With r2SCAN, we obtain for the (001) surface of Ag2TlAsS4 (space group I222) (12.1 Å film) an average distance from each atom to its closest neighbor of 2.401 Å, a slab thickness d between the centres of the outermost atoms of 10.65 Å and a shortest nearest-neighbor distance of 2.172 Å.
With PBEsol, we obtain for a (1 0 0)-oriented NdAuSb<sub>2</sub> surface (space group P4/nmm) (6.6 Å thick film) an average distance from each atom to its closest neighbor of 2.924 Å, a slab thickness d between the centres of the outermost atoms of 5.098 Å and a shortest nearest-neighbor distance of 2.708 Å.
Calculations on a (100) surface slab of SrAu<sub>4</sub>ZnIn (t ≈ 7 Å, outermost Au atoms replaced with Cu) with PBEsol yield an average distance from each atom to its closest neighbor of 2.623 Å, a geometric thickness (center to center of the outermost atoms) of 5.519 Å and a minimum distance d<sub>min</sub> from a substitution site to any atom in the rest of the slab of 2.521 Å.
With r2SCAN, we obtain for a (0 0 1)-oriented LaCoO<sub>3</sub> surface (space group Pnma) (8.1 Å thick film) an average distance from each atom to its closest neighbor of 1.977 Å, a slab thickness d between the centres of the outermost atoms of 7.573 Å and a shortest nearest-neighbor distance of 1.830 Å.
Calculations on an isolated sheet of Hf<sub>2</sub>Sn<sub>3</sub>Se<sub>10</sub> (space group C2/m) (thickness of 2 layers) with rVV10 yield an average distance from each atom to its closest neighbor of 2.731 Å, a geometric thickness (center to center of the outermost atoms) of 9.464 Å and a mean spacing of neighbouring layers of 6.209 Å.
With r2SCAN, we obtain for a (0001)-oriented Ba<sub>3</sub>CrN<sub>3</sub> surface (space group P6<sub>3</sub>/m) (8.1 Å thick film) an average distance from each atom to its closest neighbor of 2.166 Å, a slab thickness d between the centres of the outermost atoms of 5.399 Å and a shortest nearest-neighbor distance of 1.714 Å.
Calculations on a (10-10)-oriented Ti<sub>6</sub>N<sub>2</sub>O surface (space group P-31m) (13.4 Å thick film) with r2SCAN yield an average distance from each atom to its closest neighbor of 2.041 Å, a slab thickness d between the centres of the outermost atoms of 11.85 Å and a shortest nearest-neighbor distance of 1.915 Å.
With HSE06, we obtain for a (0 1 0)-oriented CaO<sub>2</sub> surface (space group C2/c) (7.1 Å thick film) an average distance from each atom to its closest neighbor of 1.733 Å, a slab thickness d between the centres of the outermost atoms of 5.465 Å and a shortest nearest-neighbor distance of 1.453 Å.
With r2SCAN, we obtain for a (1 0 0)-oriented WTiSiGe<sub>3</sub> surface (space group C2) (4.2 Å thick film) an average distance from each atom to its closest neighbor of 2.605 Å, a slab thickness d between the centres of the outermost atoms of 3.121 Å and a shortest nearest-neighbor distance of 2.538 Å.
With r2SCAN, we obtain for a (1 0 1)-oriented Sc<sub>4</sub>Zn surface (space group I4/mmm) (9.6 Å thick film) an average distance from each atom to its closest neighbor of 2.920 Å, a slab thickness d between the centres of the outermost atoms of 8.652 Å and a shortest nearest-neighbor distance of 2.825 Å.
Calculations on the (11-20) surface of NiAs-type CoSb (space group P63/mmc) (3.8 Å film) with r2SCAN yield an average distance from each atom to its closest neighbor of 2.508 Å, a slab thickness d between the centres of the outermost atoms of 2.724 Å and a shortest nearest-neighbor distance of 2.508 Å.
With r2SCAN, we obtain for a (1 1 0)-oriented Ni<sub>3</sub>In<sub>4</sub> surface (space group C2/m) (11.6 Å thick film) an average distance from each atom to its closest neighbor of 2.547 Å, a slab thickness d between the centres of the outermost atoms of 10.77 Å and a shortest nearest-neighbor distance of 2.453 Å.
Calculations on an isolated sheet of CoSeBr (space group Pmmn) (thickness of 2 layers) with r2SCAN+rVV10 yield an average distance from each atom to its closest neighbor of 2.361 Å, a geometric thickness (center to center of the outermost atoms) of 13.16 Å and a mean spacing of neighbouring layers of 7.728 Å.
Calculations on a (10-10) film of PrCd2 (about 9 Å thick, with In for the outermost Cd) with PBEsol yield an average distance from each atom to its closest neighbor of 3.001 Å, a geometric thickness (center to center of the outermost atoms) of 7.453 Å and a minimum distance d<sub>min</sub> from a substitution site to any atom in the rest of the slab of 3.028 Å.
Calculations on a (1 0 0)-oriented CaNiAsN surface (space group P4/nmm) (3.7 Å thick film) with r2SCAN yield an average distance from each atom to its closest neighbor of 2.026 Å, a slab thickness d between the centres of the outermost atoms of 2.190 Å and a shortest nearest-neighbor distance of 1.797 Å.
With PBEsol, we obtain for a (1 0 0)-oriented LaMnTiGe<sub>2</sub> surface (space group I-4m2) (4.1 Å thick film) (remark: doubtful) an average distance from each atom to its closest neighbor of 2.568 Å, a slab thickness d between the centres of the outermost atoms of 3.266 Å and a shortest nearest-neighbor distance of 2.408 Å.
With PBEsol, we obtain for a (0001)-oriented NpPd<sub>3</sub> surface (space group P6<sub>3</sub>/mmc) (21.3 Å thick film) an average distance from each atom to its closest neighbor of 2.824 Å, a slab thickness d between the centres of the outermost atoms of 19.13 Å and a shortest nearest-neighbor distance of 2.775 Å.
With r2SCAN, we obtain for a (0 0 1)-oriented MgScGa surface (space group Pnma) (4.1 Å thick film) an average distance from each atom to its closest neighbor of 2.742 Å, a slab thickness d between the centres of the outermost atoms of 3.528 Å and a shortest nearest-neighbor distance of 2.698 Å.
With r2SCAN, we obtain for a (1 0 0)-oriented ScPdCu surface (space group Cmcm) (6.4 Å thick film) an average distance from each atom to its closest neighbor of 2.614 Å, a slab thickness d between the centres of the outermost atoms of 4.186 Å and a shortest nearest-neighbor distance of 2.556 Å.
Calculations on a (0 0 1)-oriented SnF<sub>3</sub> surface (space group Fm-3m) (8.7 Å thick film) with HSE06 yield an average distance from each atom to its closest neighbor of 1.991 Å, a slab thickness d between the centres of the outermost atoms of 7.741 Å and a shortest nearest-neighbor distance of 1.901 Å.
With r2SCAN, we obtain for a (1 1 0)-oriented Ga<sub>2</sub>SnTe surface (space group I-42d) (13.1 Å thick film) an average distance from each atom to its closest neighbor of 2.658 Å, a slab thickness d between the centres of the outermost atoms of 12.04 Å and a shortest nearest-neighbor distance of 2.617 Å.
Calculations on the (110) surface of Ni7Cu3 (space group C2/m) (10.1 Å film) with r2SCAN yield an average distance from each atom to its closest neighbor of 2.408 Å, a slab thickness d between the centres of the outermost atoms of 9.164 Å and a shortest nearest-neighbor distance of 2.345 Å.
Calculations on a (0 0 1)-oriented FeNi<sub>2</sub> surface (space group Cmcm) (8.7 Å thick film) with r2SCAN yield an average distance from each atom to its closest neighbor of 2.435 Å, a slab thickness d between the centres of the outermost atoms of 7.111 Å and a shortest nearest-neighbor distance of 2.400 Å.
Calculations on a (1 1 0)-oriented zircon-type LuCrO<sub>4</sub> surface (9.9 Å thick film) with r2SCAN yield an average distance from each atom to its closest neighbor of 1.774 Å, a slab thickness d between the centres of the outermost atoms of 9.418 Å and a shortest nearest-neighbor distance of 1.653 Å.
With HSE06, we obtain for the (100) face of Li2RbF3 (space group I4/mmm) (3.8 Å thin film) an average distance from each atom to its closest neighbor of 1.974 Å, a slab thickness d between the centres of the outermost atoms of 2.090 Å and a shortest nearest-neighbor distance of 1.791 Å.
Calculations on a (11-20)-oriented RhPd surface (space group P3m1) (9.5 Å thick film) with r2SCAN yield an average distance from each atom to its closest neighbor of 2.629 Å, a slab thickness d between the centres of the outermost atoms of 8.184 Å and a shortest nearest-neighbor distance of 2.545 Å.
Calculations on the (110) surface of MoRh2Al (space group P4/mmm) (4.0 Å film) with r2SCAN yield an average distance from each atom to its closest neighbor of 2.532 Å, a slab thickness d between the centres of the outermost atoms of 2.159 Å and a shortest nearest-neighbor distance of 2.523 Å.
With r2SCAN, we obtain for a (1 0 0)-oriented CoPSe surface (space group P2<sub>1</sub>/c) (16.6 Å thick film) an average distance from each atom to its closest neighbor of 2.238 Å, a slab thickness d between the centres of the outermost atoms of 14.98 Å and a shortest nearest-neighbor distance of 2.124 Å.
With PBEsol, we obtain for a (110) surface slab of W<sub>5</sub>As<sub>4</sub> (t ≈ 14 Å, outermost As atoms replaced with Bi) an average distance from each atom to its closest neighbor of 2.557 Å, a geometric thickness (center to center of the outermost atoms) of 12.88 Å and a minimum distance d<sub>min</sub> from a substitution site to any atom in the rest of the slab of 2.920 Å.
Calculations on a (0 1 0)-oriented Mg<sub>8</sub>Ag<sub>2</sub>In surface (space group Imm2) (14.2 Å thick film) with r2SCAN yield an average distance from each atom to its closest neighbor of 2.839 Å, a slab thickness d between the centres of the outermost atoms of 12.86 Å and a shortest nearest-neighbor distance of 2.748 Å.
With r2SCAN, we obtain for a (0 0 1)-oriented Ti<sub>6</sub>CrGa<sub>5</sub> surface (space group Immm) (6.0 Å thick film) (remark: doubtful) an average distance from each atom to its closest neighbor of 2.733 Å, a slab thickness d between the centres of the outermost atoms of 4.154 Å and a shortest nearest-neighbor distance of 2.709 Å.
With r2SCAN, we obtain for a (1 0 0)-oriented LaRuPdSi<sub>2</sub> surface (space group I-4m2) (8.2 Å thick film) an average distance from each atom to its closest neighbor of 2.494 Å, a slab thickness d between the centres of the outermost atoms of 6.751 Å and a shortest nearest-neighbor distance of 2.324 Å.